KNiGaF6 in P312, spins parallel / HSEsol / calculated E<sub>gap</sub>: 6.32 eV
BaMoO<sub>4</sub> in I4<sub>1</sub>/a, #88, at 16 GPa / HSE06 / calculated E<sub>gap</sub>: 5.60 eV; vs experimental value: BaMoO4 (scheelite, I41/a) at ambient pressure: optical gap 4.5 eV (powder, ball-milled 5 h at 500 rpm, crystallite size 24 nm, UV-Vis absorption)
Al<sub>4</sub>TiZr in F-43m, #216 / PBEsol+DMFT / calculated E<sub>gap</sub>: 0.00 eV
AsGa<sub>2</sub>Sb in Pmn2<sub>1</sub>, #31 / HSE06 / calculated E<sub>gap</sub>: 0.47 eV; vs experimental value: GaAs0.5Sb0.5 (alloy, F-43m): band gap 0.81 eV